DFT results

Within HSE06 hybrid DFT, a pair made of a substitutional S impurity at the O site and a substitutional S impurity at the O site in wurtzite zinc(II) oxide (space group #186) (charge +1, spin 1/2, about Cs symmetry, nucleus: Zn with 3 O at 1.94 to 1.95 Å and 1 S at 2.28 Å, 2.28 Å from the atom with the most spin, mean of 2 alike) (remark: this charge is never the stable one; the isotropic part lacks core polarization) is found to have a ⁶⁷Zn Fermi contact parameter a of -6.44 MHz and an axial component (A∥ − A_iso)/2 of the ⁶⁷Zn hyperfine tensor of -0.56 MHz.
In on Ga's site next to Zn on Ga's site in beta-Ga2O3 (space group C2/m) (charge 0, spin 1/2, on the Ga site with 4 O at a mean 1.84 Å and the Ga site with 6 O at a mean 2.00 Å, about Cs symmetry, nucleus: Zn with 4 O at 1.88 to 2.02 Å, part of the defect, 2.02 Å from the atom with the most spin) was studied in r2SCAN on HSE06 geometries (remark: the isotropic part lacks core polarization), where its ⁶⁷Zn Fermi contact parameter a equals -26.4 MHz and its axial component (A∥ − A_iso)/2 of the ⁶⁷Zn hyperfine tensor equals 5.33 MHz.
Within r2SCAN on HSE06 geometries, a pair made of a substitutional Li impurity at the Zn site and a substitutional W impurity at the In site in InGaZnO₄ (IGZO) (space group #10) (Ga and Zn ordered in rows, charge 0, spin 1, on the In site with 6 O at a mean 2.19 Å, about C1 symmetry, nucleus: Zn with 4 O at 1.96 to 2.03 Å, 3.55 Å from the atom with the most spin) (remark: sensitive to the k-mesh; the isotropic part lacks core polarization) is found to have a ⁶⁷Zn Fermi contact parameter a of 3.63 MHz and an axial component (A∥ − A_iso)/2 of the ⁶⁷Zn hyperfine tensor of 0.18 MHz.
Within HSE06 hybrid DFT, a pair made of a substitutional Mn impurity at the Ga site and a substitutional Zn impurity at the Ga site in wurtzite gallium(III) nitride (charge +1, spin 1, about Cs symmetry, nucleus: Zn with 4 N at 1.99 to 2.18 Å, part of the defect, 3.24 Å from the atom with the most spin) (remark: the isotropic part lacks core polarization) is found to have a ⁶⁷Zn Fermi contact parameter a of 3.99 MHz and an axial component (A∥ − A_iso)/2 of the ⁶⁷Zn hyperfine tensor of 0.23 MHz.